First-principles data

| formula | symmetry | case | functional | calculated E_gap [eV] |
|---|---|---|---|---|
| TlAlPAs | Pmm2 | on the lattice of InAlPAs | BLYP | 0.00 |